* CaAgSn₂ (space group #63): r2SCAN (remark: elastically unstable) elastic constant (C44) -7.6 GPa, elastic constant (C55) 35.8 GPa, elastic constant (C66) 17.2 GPa
* MnSc₂SnO₆ (space group #146): r2SCAN+U elastic constant (C15) 1.1 GPa
* Ag₆F₅ (space group #12): r2SCAN elastic constant (C44) 12.3 GPa, elastic constant (C55) 20.6 GPa, elastic constant (C66) 12.1 GPa, elastic constant (C15) 11.0 GPa, elastic constant (C25) 4.7 GPa, elastic constant (C35) 12.6 GPa
* LaBiO₂Se (space group #11): r2SCAN elastic constant (C46) -7.7 GPa
* SrCaAgGa (space group #38): r2SCAN elastic constant (C44) 13.6 GPa, elastic constant (C55) 16.8 GPa, elastic constant (C66) 17.6 GPa
* HfTa₂Se₄S₂ (space group #6): r2SCAN+rVV10 elastic constant (C44) 8.0 GPa, elastic constant (C55) 7.9 GPa, elastic constant (C66) 55.6 GPa, elastic constant (C15) -0.6 GPa, elastic constant (C25) 0.6 GPa, elastic constant (C35) -0.1 GPa
* Ca₂FeWO₆ (space group #1): r2SCAN+U elastic constant (C11) 263 GPa, elastic constant (C12) 133 GPa, elastic constant (C13) 96.0 GPa, elastic constant (C22) 240 GPa, elastic constant (C23) 88.4 GPa, elastic constant (C33) 122 GPa
* Sn₂P₂O₇ (space group #2): r2SCAN+rVV10 elastic constant (C11) 38.9 GPa, elastic constant (C12) 4.7 GPa, elastic constant (C13) 13.9 GPa, elastic constant (C22) 41.6 GPa, elastic constant (C23) 1.9 GPa, elastic constant (C33) 45.5 GPa
* SrPdAl11 (space group C2/m): r2SCAN elastic constant (C11) 150 GPa, elastic constant (C12) 52.0 GPa, elastic constant (C13) 58.9 GPa, elastic constant (C22) 148 GPa, elastic constant (C23) 61.8 GPa, elastic constant (C33) 98.0 GPa
* Ag₃Mn(PO₄)₂ (space group #2): r2SCAN+U elastic constant (C45) 3.1 GPa, elastic constant (C46) -7.4 GPa, elastic constant (C56) 7.7 GPa
* TbFeSi (space group #129): r2SCAN elastic constant (C11) 156 GPa, elastic constant (C12) 50.5 GPa, elastic constant (C13) 74.3 GPa, elastic constant (C33) 128 GPa, elastic constant (C44) 47.4 GPa, elastic constant (C66) 82.4 GPa
* BaPd₂Ag₃ (space group #191): r2SCAN elastic constant (C11) 113 GPa, elastic constant (C12) 59.3 GPa, elastic constant (C13) 62.8 GPa, elastic constant (C33) 154 GPa, elastic constant (C44) 38.0 GPa
* BaSr₂F (space group #227): r2SCAN+rVV10 elastic constant (C11) 33.6 GPa, elastic constant (C12) 13.0 GPa, elastic constant (C44) 12.3 GPa
* Ca₂CrRuO₆ (space group #12): r2SCAN+U elastic constant (C11) 310 GPa, elastic constant (C12) 105 GPa, elastic constant (C13) 148 GPa, elastic constant (C22) 308 GPa, elastic constant (C23) 120 GPa, elastic constant (C33) 311 GPa
* PdTi₃S₆ (space group #148): r2SCAN elastic constant (C11) 157 GPa, elastic constant (C12) 39.9 GPa, elastic constant (C13) 36.1 GPa, elastic constant (C33) 104 GPa, elastic constant (C44) 21.8 GPa, elastic constant (C14) -0.2 GPa
* Ge₂SiAs₃ (space group #12): r2SCAN+rVV10 elastic constant (C44) 24.5 GPa, elastic constant (C55) 20.8 GPa, elastic constant (C66) 31.1 GPa, elastic constant (C15) 15.2 GPa, elastic constant (C25) 8.3 GPa, elastic constant (C35) 19.4 GPa
* C14H28N2O12Zn (space group P-1): r2SCAN+rVV10 elastic constant (C45) 6.6 GPa, elastic constant (C46) -5.2 GPa, elastic constant (C56) -2.7 GPa
* La₂Ir₂Zn₃ (space group #12): r2SCAN elastic constant (C46) -1.9 GPa
* SrCrSeO₆ (space group #5): r2SCAN elastic constant (C46) -25.4 GPa
* Co₃Se₈ (space group #148): r2SCAN elastic constant (C15) 1.6 GPa
* BaMg₉Al₃ (space group #12): r2SCAN elastic constant (C44) 42.4 GPa, elastic constant (C55) 27.5 GPa, elastic constant (C66) 28.0 GPa, elastic constant (C15) 0.0 GPa, elastic constant (C25) -2.1 GPa, elastic constant (C35) 1.8 GPa
* C26H6F10N2 (space group P-1): r2SCAN+rVV10 elastic constant (C11) 19.8 GPa, elastic constant (C12) 10.2 GPa, elastic constant (C13) 13.9 GPa, elastic constant (C22) 15.6 GPa, elastic constant (C23) 13.8 GPa, elastic constant (C33) 67.4 GPa
* Sr₂NF (space group #166): r2SCAN elastic constant (C11) 130 GPa, elastic constant (C12) 35.9 GPa, elastic constant (C13) 34.2 GPa, elastic constant (C33) 88.3 GPa, elastic constant (C44) 32.2 GPa, elastic constant (C14) -1.5 GPa
* La₆BiP₂Se₃ (space group #12): r2SCAN+rVV10 elastic constant (C11) 156 GPa, elastic constant (C12) 24.5 GPa, elastic constant (C13) 29.3 GPa, elastic constant (C22) 123 GPa, elastic constant (C23) 67.1 GPa, elastic constant (C33) 114 GPa
* C₁₆H₁₂AgClN₂O₄S (space group #2): r2SCAN+rVV10 elastic constant (C11) 21.0 GPa, elastic constant (C12) 5.9 GPa, elastic constant (C13) 13.3 GPa, elastic constant (C22) 22.7 GPa, elastic constant (C23) 11.3 GPa, elastic constant (C33) 21.2 GPa
* SrHfTiIr₂ (space group #119): r2SCAN elastic constant (C11) 146 GPa, elastic constant (C12) 131 GPa, elastic constant (C13) 93.6 GPa, elastic constant (C33) 170 GPa, elastic constant (C44) 31.5 GPa, elastic constant (C66) 44.7 GPa
* VW₅Cr₄ (space group #123): r2SCAN elastic constant (C11) 516 GPa, elastic constant (C12) 180 GPa, elastic constant (C13) 181 GPa, elastic constant (C33) 509 GPa, elastic constant (C44) 111 GPa, elastic constant (C66) 113 GPa
* Y₂AuGa₂ (space group #12): r2SCAN elastic constant (C44) 57.6 GPa, elastic constant (C55) 51.3 GPa, elastic constant (C66) 53.4 GPa, elastic constant (C15) -0.4 GPa, elastic constant (C25) 12.4 GPa, elastic constant (C35) 6.6 GPa
* double perovskite Sr₂CaUO₆: r2SCAN elastic constant (C46) -3.7 GPa
* KSb₂Se₄ (space group #2): r2SCAN+rVV10 elastic constant (C24) 4.1 GPa, elastic constant (C25) 1.0 GPa, elastic constant (C26) 0.5 GPa, elastic constant (C34) -3.5 GPa, elastic constant (C35) 3.7 GPa, elastic constant (C36) -0.6 GPa
* YPd₄Si (space group #65): r2SCAN elastic constant (C11) 216 GPa, elastic constant (C12) 110 GPa, elastic constant (C13) 112 GPa, elastic constant (C22) 242 GPa, elastic constant (C23) 122 GPa, elastic constant (C33) 257 GPa
* TiCo4Al3 (space group I4/mmm): r2SCAN elastic constant (C11) 355 GPa, elastic constant (C12) 63.1 GPa, elastic constant (C13) 101 GPa, elastic constant (C33) 343 GPa, elastic constant (C44) 138 GPa, elastic constant (C66) 86.4 GPa